{"compound": "ordered Si₀.₅Ge₂.₅N₄", "space_group": "Pm, no. 6", "system": "C dopant on a N site (C_N) (site 1 of 8), 1 of 16 replaced", "method": "LDA", "remark": "doubtful", "computed max. energy gap near E_F [eV]": 1.287}
{"compound": "SnZrS₄", "space_group": "P2/m, no. 10", "method": "HSEsol", "computed E_gap [eV]": 0.39}
{"compound": "TiCoCu2", "space_group": "Pmmm", "method": "MACE-MPA-0 (machine-learned potential)", "remark": "without LO-TO splitting", "highest Γ-point phonon frequency [cm^-1]": 250}
{"compound": "AgLiPtH₂", "space_group": "C2/c, no. 15", "method": "PET-OMat-S (machine-learned potential)", "volume [Å3/atom]": 11.3}
{"compound": "NiCoSi₄", "space_group": "C2/m, no. 12", "system": "(001) surface plane, 6.4 Å thick film", "method": "GGA-PBEsol", "average nearest-neighbor distance [angstrom]": 2.281, "separation of the film's two opposite outermost atomic planes [angstrom]": 5.363, "closest atom–atom distance [angstrom]": 2.247}
{"compound": "ε-HfH₂", "system": "(100) surface plane, 6.9 Å thick film", "method": "optB88-vdW", "vacuum work function [eV]": 3.29}
{"compound": "D022 Al₃Nb", "space_group": "I4/mmm, no. 139", "system": "(100) surface plane, 5.7 Å thick film", "method": "optB88-vdW", "vacuum work function [eV]": 4.56}
{"compound": "ordered InGaMg₀.₅Cd₀.₅O₄", "space_group": "Cm, no. 8", "method": "GGA-PBEsol", "computed E_gap [eV]": 1.33}
{"compound": "ilmenite NaBiO3", "space_group": "R-3", "system": "(11-20) surface, 8.4 Å film", "method": "HSE06", "computed E_g (direct) [eV]": 2.418}
{"compound": "rock salt ZnO", "system": "(110) surface plane, 12.1 Å thick film", "method": "HSE06", "computed E_gap [eV]": 1.63, "measured": "ZnO (phase not stated): band gap = 3.4 eV (intrinsic, undoped)"}
{"compound": "Ti₂ZrBa₃O₉", "space_group": "P3̄m1, no. 164", "method": "GGA-PBEsol", "ΔE_f [eV atom⁻¹]": -3.31}
{"compound": "AlCuCo", "space_group": "F4̄3m, no. 216", "system": "(110) surface plane, 5.9 Å thick film", "method": "r²SCAN", "net magnetic moment μ [Bohr magnetons per atom]": 0.52}
{"compound": "AlGaCoRu", "space_group": "P4mm, no. 99", "method": "GGA-PBE", "min. optical phonon freq. at Γ (imag. as negative) [cm^-1]": 155.3}
{"compound": "ZnMg₂O₃", "space_group": "P3̄m1, no. 164", "system": "(101̄0) surface plane, 10.4 Å thick film", "method": "PET-MAD-S 1.6 (machine-learned potential)", "surface energy γ [J m⁻²]": 2.85}
{"compound": "K₂FCl", "space_group": "Pma2, no. 28", "method": "PBE+D3(BJ)", "remark": "doubtful", "m_h* (harmonic average over directions) [m_e]": 4.768}
{"compound": "α-quartz SiO₂", "system": "(0001) surface plane, 12.7 Å thick film", "method": "LAK", "remark": "doubtful: it includes the strain energy of another functional's geometry", "surface energy γ [J m⁻²]": 2.60, "measured": "SiO2 (quartz, P3121): mean surface energy = 0.78 J/m² (powder)"}